Computed values

When the O_N–Va_B pair in hexagonal BN (at the measured lattice, charge 0, spin 1, about C2v symmetry, nucleus: B with 3 N at 1.44 to 1.45 Å, 3.7 Å from the atom with the most spin, mean of 2 alike, the higher in isotropic coupling's size of 2 such) is calculated with r2SCAN on HSE06 geometries, the ¹¹B quadrupolar coupling constant C_Q is 3.72 MHz and the site spin magnetisation (Voronoi-cell integration) is 0.008 electrons. We ran ωB97M-V//ωB97X-D3(BJ) on the gas-phase dissociation SnH2(CO)⁻ (in loosely held pieces) → SnH2⁻ + CO (remark: not checked against measurements) and found that its fragmentation energy at 0 K is 0.07 eV.